DFT results

* CeCo3B2 in P6/mmm: BLYP Ce spin moment 0.00 μB, Co spin moment 0.00 μB
* skutterudite CeOs4P12: OFR2 Ce spin moment 0.00 μB
* CeMoO4Cl in Pc: B3LYP Ce spin moment 0.95 μB, Mo spin moment 0.00 μB
* cubic CePt2 in Fd-3m, cubic: r2SCAN0 Ce spin moment 1.01 μB
* cubic CeIr2 in Fd-3m, cubic: r2SCAN+rVV10 Ce spin moment 0.28 μB
* cubic Ce3Pd3Bi4 in I-43d, cubic: PBE+D3 Ce spin moment 0.00 μB